{"compound": "FeTa2F12", "space_group": "P-1", "method": "r2SCAN+U+rVV10", "mean electron mass [electron masses]": 12.00}
{"compound": "URu4B4", "space_group": "I41/acd", "method": "DFT-r2SCAN", "sizes of spin moments (with spin-orbit coupling, U) [μB]": 1.54}